Computed values

Crystal & Space group & Functional & Result \\
\hline
Mo5B2As & I4/mcm & DFT-r2SCAN & electrons per atom (filled shells, As 4p) 3.4; band centre from the Fermi level (filled shells, As 4p) -5.71 eV \\
SrAg$_{2}$InF$_{8}$ & No. 2 & DFT-r2SCAN & calculated band gap 0.1 eV \\
MgCo$_{4}$Sn$_{6}$ & No. 121 & DFT-r2SCAN & interband ε2 (3 eV) 21; interband ε2 (5 eV) 12 \\
TiNbMnRh & P4mm & DFT-r2SCAN & bulk modulus 153 GPa \\
CaMn$_{4}$O$_{6}$ & No. 4 & r²SCAN+U & elastic constant (C46) -6.1 GPa \\
Ir$_{2}$PdZn$_{8}$ & No. 71 & DFT-r2SCAN & mean Bader charge (Ir) -1.13 e; mean Bader charge (Pd) -0.65 e; mean Bader charge (Zn) 0.36 e \\
RaGd2PdO5 & P4/mbm & DFT-r2SCAN & electron density of states mass 5.8 m_e; effective density of conduction states at 300 K 3.5e+20 per cm³; distance to the next conduction band of its spin 0.01 eV; hole mass 3.5 m_e; hole density of states mass 4.7 m_e; effective density of valence states at 300 K 2.6e+20 per cm³ \\
TlIrBr6 & C2/m & r²SCAN+rVV10 & mean Bader basin volume (Tl) 22.4 Å³; mean Bader basin volume (Ir) 16.1 Å³; mean Bader basin volume (Br) 34.6 Å³ \\